Computed values

[r2SCAN's bands fitted to HSE06's (with spin-orbit coupling)] tetragonal Bi1 Ga2 S4 (space group P4/nnc): HSE06+SOC band gap of the bands used = 2.39 eV
[r2SCAN+U] trigonal Cd1 Cr1 I1 O6 (space group P312): bulk modulus K = 129 GPa
[DFT (r2SCAN)] Zn2VO4 (space group P4122): G = 61 GPa, Young's modulus of elasticity = 164 GPa
[AMSET (on r2SCAN's bands)] scheelite-type barium molybdate (space group I41/a): μn (photodiode) = 1.5 cm²/(V s), photodiode hole mobility μh = 0.9 cm²/(V s)
[DFT (r2SCAN)] rhombohedral In1 Na1 Se2 (space group R-3m), temperature: 300, carriers: electrons, doping: 19: thermoelectric power factor (PF) anisotropy ratio, best/worst axis, with electron doping optimised for the best axis (AMSET, T = 300 K) = 1.6, peak n-type ZT at room temperature with an assumed lattice thermal conductivity = 0.42, deformation potential constant E1 for electrons = 1.4 eV, ε∞ (AMSET input) = 6.5
[hybrid DFT (HSE06)] tetragonal O12 Sr4 Ti1 Zr3 (space group P4/mmm): volume = 13.6 Å³ per atom
[r2SCAN+rVV10] tetragonal As4 Be1 Ge2 Mg1 (space group I-4): lattice contribution to the thermal conductivity along a at room temperature (Boltzmann transport, r2SCAN functional) = 24.33 W m⁻¹ K⁻¹, lattice thermal conductivity along the b axis at room temperature (BTE, r2SCAN) = 24.33 W m⁻¹ K⁻¹, lattice thermal conductivity along the c axis at room temperature (BTE, r2SCAN) = 22.54 W m⁻¹ K⁻¹, phonon mean free path at which the normalized cumulative κL reaches 0.5 (BTE with r2SCAN, T = 300 K) = 373.6 nm, lattice contribution to the thermal conductivity at room temperature (directional average, single isotope per element, r2SCAN + BTE) = 24.30 W m⁻¹ K⁻¹, four-phonon contribution to the total scattering rate of heat-carrying phonons at room temperature (BTE, r2SCAN) = 9.0 %
[r2SCAN+rVV10] monoclinic Fe1 La6 Tl2 (space group C2/m): E_form = -0.24 eV atom⁻¹
[r2SCAN+U] Cu2NiTeO6 (space group I212121): max. atomic moment = 1.68 μB, spontaneous magnetization = 0.11 T, energetic preference for ferromagnetism over the lowest-lying alternative ordering = -10 meV per magnetic atom
[HSEsol] tetragonal Ag2 Cu1 Sb1 Te4 (space group I-42m): theoretical band gap = 0.00 eV
[r2SCAN+rVV10] monoclinic As2 In1 Se6 (space group C2/c): density = 4.45 g/cc, formation energy with respect to competing phases = 109 meV/atom, cohesion energy = 2.93 eV atom⁻¹, D(EF) = 0.02 per eV per atom
[HSE06, with r2SCAN's spin-orbit correction] monoclinic In1 Sb3 Te6 (space group P21/m): theoretical energy gap of the photodiode's absorbing layer = 0.43 eV